Computed values

amorphous Si2N2O, reaction Si-O + CH3OH → Si-OCH3 + H-O of one molecule with one Si-O bond, at one 1.63 Å bond picked for a low transition state and for a low product, with the attacked Si bonded to 3 O and 1 N, and the leaving O to 2 Si at an angle of 120° to the bond
functional: PBE0-D3(BJ) on r2SCAN+rVV10 geometries
remark: the same calculation in r2SCAN+rVV10 missed its lab check on reaction energies; a learned potential made the glass; the attacked bond doesn't fully break
product-state energy with the free molecule plus empty glass as the zero of energy (negative = more stable): -0.67 eV

the reaction Cu(hfac)(vtms)* → Cu(hfac)* + vtms* on Al/Cu-terminated θ-CuAl2(101), hfac: hexafluoroacetylacetonate, vtms: vinyltrimethylsilane, SiC5H12
functional: RPBE//rev-vdW-DF2
remark: this method puts whole depositions too far uphill
reaction energy E_rxn, non-interacting separate adsorbates: -0.45 eV

*AlClI2 → *AlI2 + *Cl on NiAl(100) (Al-terminated)
functional: r2SCAN+rVV10//rev-vdW-DF2
remark: this method puts whole depositions too far uphill; an adsorbate has partly split
reaction energy E_rxn, non-interacting separate adsorbates: -0.03 eV

CCHCCC* → CCHCC* + C* on Al/Ru-terminated RuAl(110)
functional: optB88-vdW//rev-vdW-DF2
remark: not checked against measurements
reaction energy E_rxn, non-interacting separate adsorbates: -0.43 eV

surface reaction N2H4* → NH2NH* + H* over Mo(321) in the presence of 1.8 adsorbed acac groups per nm², 1.67 nm² cell, acac: acetylacetonate
functional: rev-vdW-DF2
remark: not checked against measurements; the layer has a lower arrangement that the search missed
reaction energy E_rxn, non-interacting separate adsorbates: -1.27 eV

PSG with a 1:8 P:Si atomic ratio (modeled as Si32P4O74), reaction P-O + CH3OH → P-OCH3 + H-O of one molecule with one P-O bond, single site picked for low TS energy, d(P–O) = 1.59 Å, attacked P coordination 4 O, leaving O coordination 1 P + 1 Si, ∠P–O–Si = 136°
functional: r2SCAN+rVV10
remark: this method missed its lab check on reaction energies; the glass is a bond-switching model
product-state energy with the free molecule plus empty glass as the zero of energy (negative = more stable): -0.84 eV

reaction Ta(HN(CH3)2)(N(CH3)2)2(NH)* → Ta(N(CH3)2)2(NH)* + HN(CH3)2* on N-terminated ε-TaN(10-11)
functional: rev-vdW-DF2
remark: this method puts whole depositions too far uphill
reaction energy E_rxn, non-interacting separate adsorbates: -1.08 eV

loss of one I atom from adsorbed SiI3CH2CHCH2 to the Co/Si-terminated CoSi2(110) surface, leaving SiI2CH2CHCH2* and I*
functional: RPBE//rev-vdW-DF2
remark: not checked against measurements
reaction energy E_rxn, non-interacting separate adsorbates: -1.38 eV

surface reaction HCl(ads) → Cl(ads) + H(ads) on Si/Ti-terminated Ti5Si3(0001)
functional: RPBE//rev-vdW-DF2
remark: not checked against measurements; the program warned about an electronic state
reaction energy E_rxn, non-interacting separate adsorbates: -3.33 eV

decomposition of SiHBr2* into SiHBr* and Br* over the Mo/Si-terminated (110) facet of MoSi2 in its tetragonal phase
functional: rev-vdW-DF2
remark: not checked against measurements
reaction energy E_rxn, non-interacting separate adsorbates: -0.05 eV

reaction SiH2I2* → SiH2I* + I* on Si-terminated tetragonal WSi2(112) precovered with 4.8 CH3 per nm², slab cell with a surface area of 1.24 nm²
functional: r2SCAN+rVV10//rev-vdW-DF2
remark: not checked against measurements; the surface itself rearranges
reaction energy E_rxn, non-interacting separate adsorbates: -0.16 eV

reaction Co(iPr-dad)2* → Co(iPr-dad)* + iPr-dad* on Co/Si-terminated CoSi(100) precovered with 15.4 Si per nm², 1.56 nm² cell, iPr-dad: 1,4-diisopropyl-1,4-diazabutadiene
functional: RPBE//rev-vdW-DF2
remark: this method puts whole depositions too far uphill; the surface itself rearranges; an adsorbed state may be short-lived; the layer rearranges into a higher form than its reference, and a lower one may exist; the layer is metastable
reaction energy E_rxn, non-interacting separate adsorbates: -2.60 eV